First-principles data

With PET-OMat-S (machine-learned potential), we obtain for Co₂RuPd₂Si₅ (P4mm) an E_form of -0.35 eV atom⁻¹.
With AM05, we obtain for Sr₃Zr₂SnO₉ (P4/mmm) (remark: doubtful: it includes the strain energy of another functional's geometry) an E_form of -3.06 eV atom⁻¹.
Calculations on In₂NP (P3m1) with PET-OMat-S (machine-learned potential) yield an E_form of 0.07 eV atom⁻¹.
Calculations on FeCoSi₄ (Fd-3m) with PBE yield an E_form of -0.37 eV atom⁻¹.
With PET-MAD-S 1.6 (machine-learned potential), we obtain for A15 Nb₃Au an E_form of -0.12 eV atom⁻¹.
Calculations on Au₄Ag₅Sb₃ (P3m1) with PET-OMat-S (machine-learned potential) yield an E_form of 0.04 eV atom⁻¹.
With PET-OMat-S (machine-learned potential), we obtain for CdMgSSe (R3m) an E_form of -0.98 eV atom⁻¹.
With MS2, we obtain for SnGe₉Si₆ (P3m1) (remark: doubtful: it includes the strain energy of another functional's geometry) an E_form of 0.07 eV atom⁻¹.
Calculations on W₂S₃Se (P3m1) with PBE (remark: doubtful: it includes the strain energy of another functional's geometry) yield an E_form of -0.75 eV atom⁻¹.
Calculations on Ta2Nb3C2N3 (Amm2) with PET-MAD-S 1.6 (machine-learned potential) yield an E_form of -1.01 eV atom⁻¹.
Calculations on CsMnPtF₅ (Imma) with PBE+U yield an E_form of -2.42 eV atom⁻¹.
Calculations on Ti₈N₅ (P-4m2) with r2SCAN yield an E_form of -1.61 eV atom⁻¹.